Calculated properties

With r2SCAN+SOC, we obtain for Bi6ZnO16S2 (space group C2, monoclinic) a r²SCAN bandgap including SOC of 3.11 eV. With r2SCAN+SOC, we obtain for ZnSb2F12 (space group P-1) a r²SCAN bandgap including SOC of 5.06 eV. Calculations on Ti3MgLa2Ba2O12 (space group R-3m, rhombohedral) with r2SCAN+SOC yield a r²SCAN bandgap including SOC of 2.84 eV. Calculations on HfMgN2 (space group Pnma, orthorhombic) with r2SCAN+SOC yield a r²SCAN bandgap including SOC of 1.98 eV.